NbPt electrode on ZrO2 by DFT (r2SCAN) (remark: a learned potential made the glass; this method failed a lab check: effective work function on HfO₂) → effective work function 4.14 eV
Ba3As14(010) [P21/c]/BaMgF4(010) [Cmc21] by r2SCAN+rVV10 → W_sep 0.260 J m-2, minimum distance across the interface d_min 2.57 Å, interfacial dipole 1.62 eV
BaSiO3(001) [P212121]/CaMg2Bi2(0001) [P-3m1], fit 2 by r2SCAN+rVV10 → W_sep 0.829 J m-2, minimum distance across the interface d_min 1.95 Å, interfacial dipole -1.96 eV
ThO2(111) with an In(101) overlayer by r2SCAN+rVV10 → equilibrium interface separation d_eq 2.68 Å